Simulation summary

| crystal | space group | theory | result |
|---|---|---|---|
| PrPdIn intermetallic | P$\bar{6}$2m, #189 | r2SCAN meta-GGA | mean Bader charge on praseodymium atoms 1.47 e; mean Bader charge on palladium atoms -1.26 e; mean Bader charge on indium atoms -0.20 e |
| vanadium molybdenum selenide (V$_{4}$MoSe$_{10}$) | R3m, #160 | r2SCAN+rVV10 | mean Bader charge on vanadium atoms 1.36 e; mean Bader charge on molybdenum atoms 1.07 e; mean Bader charge on selenium atoms -0.65 e |
| Sr3Mg2Al4 | C2/m | r2SCAN meta-GGA | mean Bader charge on strontium atoms 1.31 e; mean Bader charge on magnesium atoms 1.16 e; mean Bader charge on aluminum atoms -1.56 e |
| strontium manganese ruthenium oxide (Sr$_{4}$MnRuO$_{8}$) | P4/mmm, #123 | r2SCAN+U | mean Bader charge on strontium atoms 1.59 e; mean Bader charge on manganese atoms 1.94 e; mean Bader charge on ruthenium atoms 1.90 e; mean Bader charge on oxygen atoms -1.28 e |
| C6H10N8O8Zn3 | P21/c | r2SCAN+rVV10 | mean Bader charge on zinc atoms 1.37 e; mean Bader charge on carbon atoms 0.93 e; mean Bader charge on oxygen atoms -1.26 e; mean Bader charge on nitrogen atoms -0.47 e; mean Bader charge on hydrogen atoms 0.42 e |
| yttrium cobalt germanide (YCo$_{9}$Ge$_{4}$) | I4/mcm, #140 | r2SCAN meta-GGA | mean Bader charge on yttrium atoms 1.81 e; mean Bader charge on cobalt atoms -0.11 e; mean Bader charge on germanium atoms -0.20 e |
| ZnGe$_{2}$Br$_{6}$ | C2/c, #15 | r2SCAN+rVV10 | mean Bader charge on zinc atoms 1.04 e; mean Bader charge on germanium atoms 1.00 e; mean Bader charge on bromine atoms -0.50 e |
| LaCuIn | P-62m | r2SCAN meta-GGA | mean Bader charge on lanthanum atoms 1.32 e; mean Bader charge on copper atoms -0.85 e; mean Bader charge on indium atoms -0.47 e |
| zirconium carbide (Zr$_{3}$C$_{2}$) | C2/m, #12 | r2SCAN meta-GGA | mean Bader charge on zirconium atoms 1.48 e; mean Bader charge on carbon atoms -2.22 e |
| calcium manganese chloride (Ca$_{5}$MnCl$_{12}$) | C2/m, #12 | r2SCAN+U+rVV10 | mean Bader charge on calcium atoms 1.59 e; mean Bader charge on manganese atoms 1.46 e; mean Bader charge on chlorine atoms -0.79 e |
| CsRb$_{2}$Au$_{3}$ intermetallic | P4/mmm, #123 | r2SCAN meta-GGA | mean Bader charge on cesium atoms 0.76 e; mean Bader charge on rubidium atoms 0.78 e; mean Bader charge on gold atoms -0.77 e |
| potassium silver rhodium fluoride (KAg$_{2}$RhF$_{6}$) | R$\bar{3}$, #148 | r2SCAN meta-GGA | mean Bader charge on potassium atoms 0.89 e; mean Bader charge on silver atoms 0.79 e; mean Bader charge on rhodium atoms 1.66 e; mean Bader charge on fluorine atoms -0.69 e |